When the gas-phase dissociation GaMe2(CH2tBu)⁻ → GaMe2⁻ + CH2tBu is calculated with ωB97M-V//ωB97X-D3(BJ) (remark: not checked against measurements; the ion is at best metastable), the ΔE of dissociation at 0 K is 2.04 eV. When BaIr$_{2}$In$_{9}$ in P6/mmm, #191 (r2SCAN-relaxed structure) is calculated with PBEsol + Boltzmann transport with a constant mean free path (remark: the same calculation in r2SCAN missed its lab check), the ordinary Hall coefficient for B ∥ a and ω$_{cτ}$ ≪ 1 at 295 K (R$_{H}$ < 0 for electrons) is 14.1 ×10⁻¹⁰ m³/C, the weak-field ordinary Hall constant at 295 K for a c-axis field (positive if hole-like) is 2.80 ×10⁻¹⁰ m³/C and the ordinary R$_{H}$ at 295 K (low-field limit, directional average, negative if electron-like) is 10.3 ×10⁻¹⁰ m³/C. When substitutional Si on the Cu site at the 1/2⟨110⟩ edge dislocation in Cu in Fm$\bar{3}$m, #225 (slip vector 1/2⟨110⟩ on (111), line sense along ⟨112⟩, one defect per 8.7 Å of dislocation length) is calculated with RPBE on PBEsol geometries (remark: the same calculation in r2SCAN missed its lab check), the binding energy to the dislocation (positive = attractive) is 0.13 eV. We ran r²SCAN on HSE06 geometries on a vacancy of Hf in monoclinic HfO2 in P21/c (charge -1, spin 1/2, about C1 symmetry, nucleus: Hf with 7 O at 2.05 to 2.24 Å, 5.77 Å from the atom with the most spin) (remark: the state is in doubt) and found that its site spin magnetisation (Voronoi-cell integration) is 0.000 electrons. When Mn on Si's site in 4H-SiC in P63mc (on the quasi-cubic site of Si, net spin 3 μB at charge 0 and 4 μB at charge -1) is calculated with r²SCAN (remark: such values missed their lab check), the PL FWHM (0 K, electron capture, initial charge 0) is 0.40 eV. When a substitutional copper impurity at the indium site in zincblende InSb in F$\bar{4}$3m, #216 (under the most favourable growth conditions for the dopant, Δμ_Cu = 0 eV and Δμ_In = -0.41 eV relative to the elemental phases) is calculated with r²SCAN+rVV10 with HSE06 band edges (remark: an unsure finite-size correction; not checked against measurements), the defect formation energy of the -1 charge state for E$_{F}$ at the valence band edge is 1.52 eV, the defect formation energy of the -2 charge state for E$_{F}$ at the valence band edge is 1.77 eV and the ΔH$_{f}$ (E$_{F}$ = E$_{VBM}$ + E$_{g}$/2) is 1.34 eV. When the complex formed by a substitutional carbon impurity at the aluminum site and a substitutional magnesium impurity at the aluminum site in α-Al$_{2}$O$_{3}$ (in the q = 0 charge state) is calculated with r²SCAN (remark: such values missed their lab check, which had only other elements), the initial-state Al 2p BE shift vs. pristine bulk (one atom, 3.4 Å from defect center) is -0.15 eV, the initial-state Al 2p BE shift vs. pristine bulk (one atom, 4.0 Å from defect center) is -0.76 eV and the initial-state Al 2p BE shift vs. pristine bulk (one atom, 4.2 Å from defect center) is -0.19 eV. When the reaction O-H* + Ru(tmm)(CO)3 → O-Ru(CO)3(tmm·H)* (Ru(tmm)(CO)3 = tricarbonyl(trimethylenemethane)ruthenium) at a full inhibitor layer of benzotriazole (bound by benzotriazole + OH* → C6H4N3* + H2O; 2.1 per nm²) on amorphous SiO2 with 4.1 OH per nm² (1.45 nm² cell, gas at 10 Pa) is calculated with transition-state theory on ωB97M-V//r²SCAN+rVV10 (remark: not checked against measurements; one patch of a glass that a learned potential made; the product can fall back, so it assumes a further step that takes 1 s; the slab has a lower form; with estimated vibrations), the log10 of the net turnover frequency in s⁻¹ at 150 °C, neglecting competing reactions is -8.3, the log10 of the net turnover frequency in s⁻¹ at 250 °C, neglecting competing reactions is -7.1 and the log10 of the net turnover frequency in s⁻¹ at 350 °C, neglecting competing reactions is -7.5. When the reaction Ni(tmeda)* → Ni(CH3N(CH2)CH2CH2N(CH3)CH3)* + H* on Al/Ni-terminated NiAl(110) (tmeda: tetramethylethylenediamine) is calculated with r²SCAN+rVV10//rev-vdW-DF2 (remark: this method puts whole depositions too far uphill), the surface reaction energy ΔE, each adsorbate in its own cell is 0.37 eV. We ran HSE06 on hydrogen interstitial defect in a-In-Zn-O, In/Zn = 1/2 (number of atoms: 156, sample index: 3, Fermi level: CBM, reference: ½H$_{2}$) (remark: a learned potential made the glass; the activation energy is too high, to judge by measurements) and found that its formation energy of the most stable site plus percolation barrier for migration, charge +1 is 0.07 eV. When Al on Zn's site next to a vacancy of In in InGaZnO4 in P2/m (Ga and Zn ordered in rows, charge -2, on the In site with 6 O at 2.15 to 2.21 Å, atom: O with 1 Zn at 1.88 Å and 2 In at 2.06 Å, 2.4 Å from the defect) is calculated with PBEsol ΔSCF on r²SCAN geometries (remark: such values missed their lab check), the O 1s binding energy shift with respect to the corresponding site in the pristine bulk is -1.52 eV and the O 1s core-level shift with respect to the site-averaged pristine bulk value is -1.75 eV. We ran ωB97X-D3(BJ) on gaseous VH3⁺ (quartet, rearranged, cation of: vanadium trihydride) and found that its d$_{min}$(V–H) is 1.629 Å. We ran HSE06 on a substitutional rhenium impurity at the aluminum site in wurtzite AlN in P6$_{3}$mc, #186 (most stable geometry for each charge state) (remark: not checked against measurements) and found that its donor level (1+/0) above E$_{v}$ is 3.19 eV, its ∂(ε(+1/0) − E$_{VBM}$)/∂P is 0 meV/GPa and its linear pressure coefficient of E$_{CBM}$ − ε(+1/0) is 44 meV/GPa. When a substitutional carbon impurity at the nitrogen site in hexagonal BN (at the measured lattice, charge 0, spin 1/2, about D3h symmetry, nucleus: N with 3 B at 1.44 to 1.45 Å, 2.54 Å from the atom with the most spin, mean of 6 alike) is calculated with HSE06, the principal component of A(¹⁴N) with the smallest absolute value is -0.39 MHz, the ¹⁴N A-tensor eigenvalue of intermediate magnitude is -0.96 MHz, the A(¹⁴N) principal value (largest in magnitude) is 2.95 MHz and the core-polarization contribution to the ¹⁴N isotropic hyperfine coupling constant is -1.25 MHz. When a Ga atom (neighbours O at 1.83, 1.84, 1.85 and 1.85 Å; nearest metal Ga at 2.85 Å; 4.64 Å from the defect) at an O vacancy (charge +1; the missing O was bonded to 3 Ga; nearest metals Ga at 1.7 Å, Ga at 1.8 Å, Ga at 2.3 Å, Ga at 2.7 Å and Ga at 3.4 Å) in amorphous In-Ga-O with In:Ga = 1:5 is calculated with LAK on r²SCAN geometries (remark: not checked against measurements; a learned potential made the glass; the structure isn't a minimum in HSE06; the isotropic part lacks core polarization; this form is never the stable one in HSE06), the ⁶⁹Ga isotropic hyperfine coupling constant is 47.0 MHz, the ⁶⁹Ga hyperfine tensor principal component with the smallest absolute value is 44.6 MHz, the intermediate-magnitude ⁶⁹Ga A-tensor principal component is 44.7 MHz and the largest-magnitude principal value of the ⁶⁹Ga hyperfine tensor is 51.7 MHz. We ran RPBE//rev-vdW-DF2 on NH$_{3}$ adsorbed on the (111) face of iridium after preadsorption of 1.9 C5H4CH3 groups per nm² (lateral cell area: 1.61 nm²) (remark: the same calculation in rev-vdW-DF2 missed its lab check on clean surfaces; the clean surface's cell may differ in width) and found that its ΔΔE_ads vs. clean surface (positive = weaker binding) is 0.55 eV. We ran r²SCAN on Ca-Si co-doped wurtzite GaN with 16.7% Ca and 16.7% Si on the cation sites (zero stress, single Ga$_{32}$Ca$_{8}$Si$_{8}$N$_{48}$ SQS, homogeneous polarization switching via the nonpolar h-BN-like phase) (remark: not checked against measurements) and found that its activation barrier for ferroelectric switching is 419.4 meV per formula unit, its energy difference between the reversed and initial states at fixed dopant positions is -1.8 meV per formula unit and its c-axis spontaneous polarization, half the polarization change on switching is 126.8 μC/cm². We ran transition-state theory with Eckart tunneling on ωB97M-V//ωB97X-D3(BJ) on the homogeneous gas-phase protolytic reaction between Ga(CH$_{3}$)$_{3}$ and HCl producing Ga(CH$_{3}$)$_{2}$Cl and CH$_{4}$ (remark: this method missed its lab check on rates) and found that its base-10 logarithm of the high-pressure-limit probability of reaction per collision at 100 °C is -6.5, its base-10 logarithm of the high-pressure-limit probability of reaction per collision at 200 °C is -5.9, its base-10 logarithm of the high-pressure-limit probability of reaction per collision at 300 °C is -5.5 and its base-10 logarithm of the high-pressure-limit probability of reaction per collision at 400 °C is -5.2. When the Ga–Pt pair (neutral atoms, isolated) (lowest state found, E(AB) − E(A) − E(B)) is calculated with scalar-relativistic PBE0 (remark: not checked against measurements; lacks spin-orbit coupling, which matters here), the interaction energy ΔE$_{int}$ at 1.6 Å is 7.401 eV, the interaction energy ΔE$_{int}$ at 1.8 Å is -0.097 eV and the interaction energy ΔE$_{int}$ at 2 Å is -2.799 eV. When La–Y co-doped polar o-phase Hf$_{0.5}$Zr$_{0.5}$O$_{2}$ (Pca2_1) with La on 3.12% and Y on 3.12% of cation sites, compensated by vacancies on 1.56% of O sites (fully relaxed Hf$_{15}$Zr$_{15}$LaYO$_{63}$ supercell, one special quasi-random structure) is calculated with r²SCAN+rVV10 (remark: not checked against measurements), the calculated E$_{gap}$ (counting any defect levels) is 3.87 eV. When the gas-phase ion-pair formation e⁻ + Et2S2 → CH3CH2SSCH2CH2⁺ (rearranged) + H⁻ + e⁻ (parent molecule: diethyl disulfide) is calculated with B2GP-PLYP-D3(BJ)//ωB97X-D3(BJ) (remark: not checked against measurements), the thermochemical threshold at 0 K is 9.85 eV. When an indium-site vacancy in zincblende InP (charge -1, spin 1, about C2v symmetry, nucleus: P with 4 In at 2.56 to 2.57 Å, 4.08 Å from the atom with the most spin, mean of 2 alike) is calculated with r²SCAN on HSE06 geometries (remark: a lower, rearranged state exists; the ground state is unsure; the isotropic part lacks core polarization), the A$_{iso}$(³¹P) is 17.9 MHz and the anisotropic part of the ³¹P hyperfine tensor, (A∥ − a$_{iso}$)/2 is 8.03 MHz. When bromine adatom at the silicon-terminated (112) face of tetragonal MoSi$_{2}$ is calculated with rev-vdW-DF2 (remark: this method missed its lab check on binding energies), the Gibbs free energy change on adsorption (harmonic) at 200 °C and 10 Pa is -2.28 eV, the Gibbs free energy change on adsorption (harmonic) at 300 °C and 10 Pa is -2.07 eV and the Gibbs free energy change on adsorption (harmonic) at 400 °C and 10 Pa is -1.87 eV. When the reaction MoCl5 → MoCl4* + Cl* on bare WC(0001), ending in W (0.88 nm² supercell, gas pressure 10 Pa) is calculated with transition-state theory on rev-vdW-DF2//r²SCAN+rVV10 (remark: this method missed its lab check on sticking probabilities; a lower, reacted state exists; an upper limit; no saddle was found), the decadic logarithm of the reaction probability per incident molecule at 250 °C is 0.0.